DFT results

r²SCAN predicts that Na2HoTmS4 (P2/m) has a nearest neighbours (Tm–S) of 2.71 Å, a nearest neighbours (Ho–S) of 2.73 Å and a nearest neighbours (Na–S) of 2.89 Å.

r²SCAN+U predicts that TlInUCl6 (P-31c) has a nearest neighbours (U–Cl) of 2.64 Å, a nearest neighbours (In–Cl) of 3.17 Å and a nearest neighbours (Tl–Cl) of 3.24 Å.

r²SCAN predicts that VMnPd4 (Pmmm) has a nearest neighbours (Pd–Pd) of 2.68 Å, a nearest neighbours (V–Pd) of 2.71 Å and a nearest neighbours (Mn–Pd) of 2.72 Å.

r²SCAN gives CsLiRhF6 (P312) a nearest neighbours (Rh–F) of 1.92 Å, a nearest neighbours (Li–F) of 2.05 Å and a nearest neighbours (Cs–F) of 2.95 Å.

r²SCAN+rVV10 predicts that KInSnCl4 (I4mm) has a nearest neighbours (In–Cl) of 2.64 Å, a nearest neighbours (Sn–Cl) of 2.69 Å and a nearest neighbours (K–Cl) of 3.06 Å.

r²SCAN gives RhPt2B (Cm) a nearest neighbours (Rh–B) of 2.10 Å and a nearest neighbours (Pt–B) of 2.16 Å.

r²SCAN predicts that Ti3WRu2 (P4/mmm) has a nearest neighbours (Ti–Ru) of 2.66 Å and a nearest neighbours (Ti–W) of 2.73 Å.

r²SCAN+U gives Ca2CrF6 (P21/c) a nearest neighbours (Cr–F) of 1.99 Å and a nearest neighbours (Ca–F) of 2.18 Å.

r²SCAN gives Hf2ZrRhAu2Al3 (Amm2) a nearest neighbours (Rh–Al) of 2.59 Å, a nearest neighbours (Au–Al) of 2.60 Å, a nearest neighbours (Hf–Rh) of 2.74 Å and a nearest neighbours (Zr–Rh) of 2.79 Å.

r²SCAN predicts that Sc2TaCo9 (R-3m) has a nearest neighbours (Co–Co) of 2.36 Å, a nearest neighbours (Ta–Co) of 2.74 Å and a nearest neighbours (Sc–Co) of 2.75 Å.

r²SCAN+U predicts that CsCrUO6 (P21/c) has a nearest neighbours (Cr–O) of 1.58 Å, a nearest neighbours (U–O) of 1.81 Å and a nearest neighbours (Cs–O) of 3.03 Å.

r²SCAN gives Y2IrSn6 (Cmmm) a nearest neighbours (Ir–Sn) of 2.73 Å, a nearest neighbours (Sn–Sn) of 2.94 Å and a nearest neighbours (Y–Sn) of 3.19 Å.

r²SCAN predicts that Ba3O(CO4) (I4/mcm) has a nearest neighbours (C–O) of 1.42 Å and a nearest neighbours (Ba–O) of 2.63 Å.

r²SCAN+rVV10 gives Li2PbThBr8 (P-1) a nearest neighbours (Li–Br) of 2.49 Å, a nearest neighbours (Th–Br) of 2.81 Å and a nearest neighbours (Pb–Br) of 2.97 Å.

r²SCAN predicts that ScPtIn5 (P4/mmm) has a nearest neighbours (Pt–In) of 2.78 Å, a nearest neighbours (In–In) of 3.06 Å and a nearest neighbours (Sc–In) of 3.14 Å.

r²SCAN+rVV10 predicts that HoPaSe4 (C2/m) has a nearest neighbours (Pa–Se) of 2.73 Å and a nearest neighbours (Ho–Se) of 2.84 Å.

r²SCAN predicts that MoCo5 (P-62m) has a nearest neighbours (Co–Co) of 2.47 Å and a nearest neighbours (Mo–Co) of 2.53 Å.

r²SCAN+U gives CdGaCrO4 (Imma) a nearest neighbours (Ga–O) of 2.00 Å, a nearest neighbours (Cr–O) of 2.01 Å and a nearest neighbours (Cd–O) of 2.14 Å.

r²SCAN predicts that RbTl2BiF6 (P21/c) has a nearest neighbours (Bi–F) of 2.27 Å, a nearest neighbours (Tl–F) of 2.68 Å and a nearest neighbours (Rb–F) of 2.76 Å.

r²SCAN predicts that Hf3Co4Zn (R-3m) has a nearest neighbours (Hf–Co) of 2.59 Å and a nearest neighbours (Co–Zn) of 2.68 Å.

r²SCAN+U+rVV10 predicts that TlCrGe2Br8 (P-3) has a nearest neighbours (Ge–Br) of 2.41 Å, a nearest neighbours (Cr–Br) of 2.51 Å and a nearest neighbours (Tl–Br) of 3.44 Å.

r²SCAN gives Ca3Pt2Ga2 (Pbcm) a nearest neighbours (Pt–Ga) of 2.54 Å, a nearest neighbours (Ca–Pt) of 2.99 Å and a nearest neighbours (Ca–Ga) of 3.03 Å.

r²SCAN predicts that SrYNi2Si4 (Amm2) has a nearest neighbours (Ni–Si) of 2.24 Å, a nearest neighbours (Si–Si) of 2.41 Å, a nearest neighbours (Y–Si) of 3.04 Å and a nearest neighbours (Sr–Si) of 3.09 Å.

r²SCAN gives YbPuSi2O7 (C2) a nearest neighbours (Si–O) of 1.62 Å, a nearest neighbours (Yb–O) of 2.25 Å and a nearest neighbours (Pu–O) of 2.28 Å.